First-principles data

formula, space group, method, electronic density of states near the Fermi level (within about 0.2 eV) [states/eV per atom]
TiReS2Se2, P-6m2, PBE+D3(BJ), 0.566